Calculated properties

Task: estimate the r2SCAN+U result for MnP<sub>3</sub>O<sub>9</sub> [Cc, monoclinic].
Answer: closest P–O contact distance 1.47 Å and closest Mn–O contact distance 1.90 Å

Task: estimate the DFT (r2SCAN) result for ordered HfPtCuIn<sub>0.5</sub>Al<sub>0.5</sub> [P-4m2, tetragonal].
Answer: electric field gradient V<sub>zz</sub> at Cu 0.93 ×10²¹ V/m², quadrupole asymmetry parameter for copper 0.55, modulus of the copper nuclear quadrupole coupling e²Qq/h 4.93 MHz, Cu NQR frequency ν<sub>NQR</sub> (highest line) 2.59 MHz, electric field gradient V<sub>zz</sub> at In 0.64 ×10²¹ V/m² and quadrupole asymmetry parameter for indium 0.00

Task: estimate the r2SCAN+rVV10 result for CsK<sub>2</sub>InCl<sub>6</sub> [R3, rhombohedral].
Answer: average volume per atom 34 A^3/atom

Task: estimate the DFT (r2SCAN) result for Sr2Pd2Ag [C2/c].
Answer: maximum ρλ over the transport axes 36.3 ×10⁻¹⁶ Ω m²